DFT results

According to r²SCAN, Th2RuAl3 (space group P63/mmc) has a shear elastic modulus of 47 GPa and a Young's modulus of elasticity of 123 GPa. At the r²SCAN+rVV10 level, CuFe$_2$O$_2$F$_4$ (space group P4$_2$/mnm, #136) shows a shear elastic modulus of 50 GPa and a Young's modulus of elasticity of 136 GPa.